In3Al2P3As2 (Cm) was studied in PET-OMat-S (machine-learned potential), where its lowest optical phonon at the zone centre (negative if imaginary) equals 53.64 cm⁻¹.